Calculated properties

Task: estimate the HSE06 result for an interstitial phosphorus atom in α-Ga$_2$O$_3$ (atoms exchanged with reservoirs of the pure elements) (remark: a lower state may be missing; not checked against measurements).
Answer: formation energy at the VBM for charge state +3 -6.36 eV and formation energy at the VBM for charge state +1 1.56 eV